First-principles data

At the DFT (r2SCAN) level, Sr$_{4}$O$_{3}$F$_{2}$ (space group No. 12) shows an average distance from the Sr site to its 6 nearest neighbors of 2.530 Å.